r²SCAN gives a neutral vacant C site (Va_C) in trigonal C1 Ge4 Sn3 (#156) (simulation box of 32 atoms) (remark: doubtful: a label or description may not fit the structure that was computed) a mean radial shift ⟨Δr⟩ of the defect's first neighbours (negative if inward) of -1.334 angstrom. r²SCAN predicts that a neutral vacant Co site (Va_Co) in monoclinic Co1 O6 Ru1 Sr2 (#12) (simulation box of 40 atoms) has a mean radial shift ⟨Δr⟩ of the defect's first neighbours (negative if inward) of 0.125 angstrom and a largest host-atom relaxation distance of 0.135 angstrom. GGA-PBEsol predicts that a neutral vacant I site (Va_I) (site 3 of 3) in monoclinic I3 Sb1 Zn3 (#6) (simulation box of 28 atoms) has a mean radial shift ⟨Δr⟩ of the defect's first neighbours (negative if inward) of 0.486 angstrom and a largest host-atom relaxation distance of 0.577 angstrom. r²SCAN predicts that a neutral Al-on-Ta antisite defect (Al_Ta) in cubic Al4 Hf1 Ta1 (#216) (simulation box of 24 atoms) has a mean radial shift ⟨Δr⟩ of the defect's first neighbours (negative if inward) of 0.018 angstrom and a largest host-atom relaxation distance of 0.022 angstrom. r²SCAN+D3(BJ) gives a neutral S vacancy (site 2 of 6) in Sn2S3Te (P1) (24-atom cell) a mean radial shift ⟨Δr⟩ of the defect's first neighbours (negative if inward) of 0.043 angstrom and a largest host-atom relaxation distance of 0.631 angstrom. r²SCAN predicts that a neutral Ga-on-Cu antisite defect (Ga_Cu) in tetragonal Cu1 Ga1 Pd6 (#123) (simulation box of 32 atoms) has a mean radial shift ⟨Δr⟩ of the defect's first neighbours (negative if inward) of -0.001 angstrom and a largest host-atom relaxation distance of 0.010 angstrom. GGA-PBEsol predicts that a neutral vacant As site (Va_As) (site 2 of 3) in tetragonal As4 La2 Mn1 Pt3 (#115) (simulation box of 30 atoms) (remark: not the ground state) has a mean radial shift ⟨Δr⟩ of the defect's first neighbours (negative if inward) of 0.005 angstrom and a largest host-atom relaxation distance of 0.134 angstrom. GGA-PBEsol predicts that a neutral vacant Mg site (Va_Mg) (6-fold site) in monoclinic Ca3 Mg7 Zn2 (#12) (simulation box of 36 atoms) has a mean radial shift ⟨Δr⟩ of the defect's first neighbours (negative if inward) of -0.031 angstrom and a largest host-atom relaxation distance of 0.042 angstrom. GGA-PBEsol gives a neutral vacant Ga site (Va_Ga) (site 3 of 4) in triclinic Al1 Ga2 P1 Sb2 (#1) (simulation box of 36 atoms) a mean radial shift ⟨Δr⟩ of the defect's first neighbours (negative if inward) of -0.227 angstrom and a largest host-atom relaxation distance of 0.490 angstrom. r²SCAN predicts that a neutral Pd-on-Ge antisite in Y2PdGe2 (P4/mbm) (30-atom cell) has a mean radial shift ⟨Δr⟩ of the defect's first neighbours (negative if inward) of 0.001 angstrom and a largest host-atom relaxation distance of 0.110 angstrom. r²SCAN gives a neutral Cu-on-Pt antisite defect (Cu_Pt) (6-fold site) in monoclinic Ca3 Cu2 Pt7 (#12) (simulation box of 36 atoms) a mean radial shift ⟨Δr⟩ of the defect's first neighbours (negative if inward) of -0.061 angstrom and a largest host-atom relaxation distance of 0.071 angstrom. r²SCAN gives a neutral O vacancy (site 3 of 3) in K2BaCuN6O12 (Fmmm) (44-atom cell) a mean radial shift ⟨Δr⟩ of the defect's first neighbours (negative if inward) of -0.024 angstrom and a largest host-atom relaxation distance of 0.279 angstrom.